Calculated properties

formula  space group  functional  remark  energy of formation [eV/atom]
In7Te10  #155  r2SCAN+SOC  doubtful: it includes the strain energy of another functional's geometry  -0.46